* Zr8C5 (R-3m): r2SCAN meta-GGA cell volume per atom 16 Å^3/atom
* NaBa3Cu2Se3F3 (Pmmn), (0 1 2) surface: r2SCAN meta-GGA ionization energy 3.4 eV
* In5N4 (R3m): r²SCAN+rVV10 calculated bandgap 0.0 eV
* TiIrGe (F-43m): r2SCAN meta-GGA largest local moment 0.50 Bohr magnetons, μ_0M_s 0.20 T, abs((N_↑ − N_↓)/(N_↑ + N_↓)) at EF 44 %, energy by which FM order is favored over the best competing order 16 meV per magnetic atom